First-principles data

1. Ga5PAs4 (I-4): MGGAC (remark: doubtful) effective mass of electrons 0.32 m0
2. AsLiN$_2$ (I$\bar{4}$2d): r2SCAN effective mass of electrons 0.42 m0